Formula, Space group, Case, Functional, Result
CaGeSe₂, Pnma, -, "the study of doping limits (r2SCAN+rVV10, against HSE06's band edges)", "p-type pinning level E_pin − E_VBM 0.02 eV; upper limit of the Fermi level under n-type doping, measured down from the CBM 0.62 eV; higher of the two doping limits, each measured into the gap from its band edge 0.62 eV"
O₅Ti₂V, Cmcm, -, r2SCAN+U, maximum on-site magnetic moment 1.79 Bohr magnetons; magnetization 0.01 T; spin polarization ratio at the Fermi energy (absolute value) 19 %; energy gain of the FM state over the most stable alternative spin configuration -35 meV per magnetic atom
chalcopyrite AlCuSe₂, -, "neutral vacant Cu site (Va_Cu), Cu-rich", r2SCAN meta-GGA, formation enthalpy 0.23 eV
Mo₂O₈Zr, P3̄m1, -, G0W0@r2SCAN (with r2SCAN's spin-orbit coupling added), calculated direct QP gap (G₀W₀+SOC) 5.31 eV; lowest direct bandgap relative to the fundamental bandgap (one-shot GW with spin-orbit interaction) 0.06 eV